Al(CH3)2(a) → Al(CH3)(a) + CH3(a) on the ruthenium (10-11) surface; rev-vdW-DF2 (remark: this method puts whole depositions too far uphill); reaction energy (each species adsorbed separately) -0.93 eV
Al(CH3)3_ads + MoF6_ads → Al(CH3)3F_ads + MoF5_ads over Mo(110); rev-vdW-DF2 (remark: this method puts whole depositions too far uphill; an adsorbed state has a lower form, perhaps behind a barrier); reaction energy (each species adsorbed separately) -1.72 eV